{"compound": "Si(100)-(2×1), with one H on each dimer atom", "system": "recoil ejection of SiH from the surface, kick along the outward normal to the group SiH as a whole, which has 3 Si-Si bonds to the surface and whose Si lies 1.39 Å below the highest atom, 1.18 nm² cell at 0 K", "method": "PBEsol on r2SCAN geometries", "remark": "the same calculation in r2SCAN missed its lab check on differences between elements' cohesive energies", "unrelaxed binding energy of SiH (cost of removal as a neutral unit, all atoms fixed) [eV]": 7.16}